Computed values

Compound & Space group & Case & Functional & Result \\
\hline
RaCd2P2 & I4/mmm & neutral Cd interstitial, 25-atom cell & HSE06 hybrid DFT & calculated widest gap near the Fermi level 0.313 eV; calculated gap between filled and empty levels 0.112 eV \\
titanium monosilicide & Cmmm & - & DFT (PBEsol) & density of states within about 0.4 eV of the Fermi level 0.601 states/eV per atom \\